DFT results

We ran transition-state theory on rev-vdW-DF2//r2SCAN+rVV10 on tetrakis(dimethylamido)hafnium adsorbed on a full inhibitor layer of C6H6 (bound by C6H6 → C6H6*; 2.5 per nm²) on clean Ru(0001) (1.57 nm² cell) (remark: not checked against measurements; with estimated vibrations) and found that its log10 of the rate constant for non-dissociative desorption in s⁻¹ at 150 °C is 12.1.
When bis(ethylcyclopentadienyl)ruthenium adsorbed on a full inhibitor layer of hexamethyldisilazane (bound by SiMe3(NHSiMe3) + H* → SiC3H9* + SiC3H11N; 2.8 per nm²) on a-SiO2 with a surface OH coverage of 4.1 per nm² (1.45 nm² cell) is calculated with transition-state theory on ωB97M-V//r2SCAN+rVV10 (remark: not checked against measurements; one patch of a glass that a learned potential made; the slab has a lower form; with estimated vibrations), the log10 of the rate constant for non-dissociative desorption in s⁻¹ at 150 °C is 10.7, the log10 of the rate constant for non-dissociative desorption in s⁻¹ at 250 °C is 12.1 and the log10 of the rate constant for non-dissociative desorption in s⁻¹ at 350 °C is 13.1.